Computed values

Q: What does r2SCAN meta-GGA give for the vacancy–Mg complex (Va_{In}–Mg_{In}) in c-diindium trioxide (6-fold O-coordinated In site (mean distance 2.18 Å) and 6-fold O-coordinated In site (mean distance 2.19 Å), total magnetic moment 0 μB for q = -2 and 1 μB for q = -3, metastable configuration for q = -2) (remark: one charge is never the lowest (negative U); a lower electronic state was found; the pair isn't bound at some charges; one vibration describes it poorly; such barriers missed their lab check, and real ones can be far lower)?
A: The classical barrier for electron capture at charge state -2 (configuration-coordinate diagram) is 0.93 eV.

Task: estimate the DD-r2SCAN result for the H–Zn complex (H_{i}–Zn_{Al}) in α-aluminum(III) oxide (total magnetic moment 1 μB for q = -1 and 0 μB for q = -2) (remark: one charge is never the lowest (negative U); the pair isn't bound at some charges; such barriers missed their lab check, and real ones can be far lower).
Answer: classical barrier for electron capture at charge state -1 (configuration-coordinate diagram) 0.29 eV, Marcus barrier for electron capture in charge state -1 0.26 eV and hole capture barrier from Marcus theory (initial charge state -2) 1.89 eV

Q: What does HISS give for the Cr–C complex (Cr_{i}–C_{Si}) in elemental silicon (Si) (M_tot = 5 μ_B at q = +1, M_tot = 4 μ_B at q = 0, metastable state at q = 0) (remark: the pair isn't bound at some charges; a lower electronic state isn't ruled out; such barriers missed their lab check, and real ones can be far lower)?
A: The classical barrier for electron capture at charge state +1 (configuration-coordinate diagram) is 0.00 eV and the Marcus barrier for electron capture in charge state +1 is 0.00 eV.

Task: estimate the HISS result for the vacancy–Si complex (Va_{O}–Si_{Hf}) in ordered Hf0.5Zr0.5O2 [Pc] (on the O sublattice with 2 Hf and 1 Zr neighbours, average bond length 2.11 Å, total magnetization 0 μB for q = 0 and 1 μB for q = -1, in a metastable structure at q = -1) (remark: it has rearranged away from the named sites; such barriers missed their lab check, and real ones can be far lower).
Answer: classical barrier for electron capture at charge state 0 (configuration-coordinate diagram) 0.01 eV and Marcus barrier for electron capture in charge state 0 0.01 eV